Q: What does PBEsol give for the (001) surface of Ti2NbN3 (I4/mmm) (19.2 Å film)?
A: The electron work function is 3.3 eV.

Task: estimate the LDA result for the (100) facet of tetragonal calcium palladium germanide CaPd2Ge2 (I4/mmm) (thickness t = 8.5 Å).
Answer: electron work function 4.3 eV

Q: What does PBE give for the (100) surface of CeFeCoP2 (I-4m2) (7.5 Å film) (remark: doubtful)?
A: The electron work function is 4.0 eV.

Task: estimate the PBEsol result for the (10-10) surface of CoNi2Al3 (P-3m1) (7.0 Å film).
Answer: electron work function 4.5 eV

Q: What does PBE+D3(BJ) give for the (001) surface of MgCuAl2 (Cmcm) (7.1 Å film)?
A: The electron work function is 4.2 eV.

Task: estimate the LDA result for the (110) facet of tetragonal platinum nickel silicide PtNiSi2 (P4mm) (thickness t = 4.6 Å).
Answer: electron work function 5.2 eV

Task: estimate the PW91 result for the (010) facet of monoclinic ordered YSc0.5Ga0.5N2 (Cm) (thickness t = 4.9 Å).
Answer: electron work function 3.4 eV

Q: What does r²SCAN give for the (001) surface of RuIn3 (P42/mnm) (3.6 Å film)?
A: The electron work function is 4.2 eV.

Q: What does r²SCAN give for the (001) surface of MoAlB MAB phase (Cmcm) (7.7 Å film)?
A: The electron work function is 4.4 eV.

Task: estimate the PBEsol result for the (10-10) facet of trigonal hafnium tantalum carbide HfTa2C3 (P-3m1) (thickness t = 8.3 Å).
Answer: electron work function 4.5 eV

Task: estimate the PBE result for the (110) facet of orthorhombic ordered CuIn0.5Al1.5 (Fmm2) (thickness t = 6.6 Å).
Answer: electron work function 4.4 eV

Task: estimate the r²SCAN result for the (100) facet of tetragonal hafnium cobalt nickel silicide HfCoNiSi2 (P4/nmm) (thickness t = 3.7 Å).
Answer: electron work function 4.7 eV